DFT results

[r2SCAN ΔSCF on r2SCAN+rVV10 geometries] clean Cu(100), surface Cu atom (bonded to 8 Cu, and to N of the adsorbate; 0.3 Å above the adsorbate-free surface's top heavy atom) beside intact adsorbed SiMe3(NMe2), coverage 0.99 per nm² (remark: its lab check passed, but had no case like this): core-level Cu 2p3/2 binding energy (from the Fermi level, calibrated to one measured line) = 932.33 eV, core-level Cu 2p3/2 binding-energy shift (relative to the substrate's own line) = -0.48 eV, initial-state part of the Cu 2p3/2 shift (relative to the substrate's own line) = -0.68 eV, final-state (screening) part of the Cu 2p3/2 shift (relative to the substrate's own line) = 0.20 eV